First-principles data

Task: estimate the HSE06 with spin–orbit coupling result for ordered CdSnAs0.5P1.5 [C2].
Answer: undoped thermopower S at 600 K with relaxation time inversely proportional to the DOS -830 μV K⁻¹ and undoped thermopower S at 900 K with relaxation time inversely proportional to the DOS -545 μV K⁻¹

Q: What does DFT (r2SCAN) give for Hf7Ca2O16 [R-3] (calculated at 300 K)?
A: The lattice thermal conductivity is 4.6 W/(m K), the phonon thermal conductivity of the isotopically pure crystal is 4.6 W/(m K), the polycrystalline lattice thermal conductivity (100 nm grain size) is 3.2 W/(m K), the lattice thermal diffusivity is 1.7 mm²/s, the ρc_v is 2.63 MJ/(m³ K) and the heat-capacity-weighted anharmonic phonon linewidth as a percentage of frequency is 2.7.